First-principles data

Si2Te2I [P-1]
functional: r2SCAN+rVV10 shifted to the HSE06 gap
calculated absorption onset energy minus bandgap: 0.46 eV
E_onset (direct absorption, α = 10/μm): 2.73 eV
589 nm absorption coefficient due to k-conserving transitions: 0.00 per μm
ideal solar cell efficiency η (thickness L = 0.5 μm, direct absorption): 11.1 %

VCrFe2 [Cmm2]
functional: r2SCAN meta-GGA
V/N: 11.8 Å³ per atom

Y-Sc-Au-Zn compound YScAuZn [No. 216]
functional: r2SCAN meta-GGA
lightness (L*): 68
color coordinate a*: 6
CIE b*: 6
CIELAB chroma: 8

KNiIrF6 (potassium nickel iridium fluoride) [No. 74]
functional: r2SCAN+U
average electron effective mass: 3.40 m0

C8H10FeN4O6S2 [P-1]
functional: r2SCAN+rVV10
modulus of elasticity in shear: 14.1 GPa
Young's modulus of elasticity: 37.1 GPa
Poisson's ratio: 0.31
mass per unit volume: 2.08 g cm⁻³
B: 28.9 GPa
universal anisotropy factor A_U: 5.6

MgIr2Zn3 [Cmmm]
functional: r2SCAN meta-GGA
average QTAIM atomic volume of Mg: 5.5 Å³
average QTAIM atomic volume of Ir: 21.0 Å³
average QTAIM atomic volume of Zn: 12.7 Å³

Ti-Sn compound Ti5Sn2 [No. 12]
functional: r2SCAN meta-GGA
PDOS(E_F) of titanium 3d orbitals per eV per atom of Ti: 0.90
PDOS(E_F) of tin 5s orbitals per eV per atom of Sn: 0.013
PDOS(E_F) of tin 5p orbitals per eV per atom of Sn: 0.13

RbYMnWO6 [P21]
functional: r2SCAN+U
magnitude of m_s(Mn) with SOC: 4.03 Bohr magnetons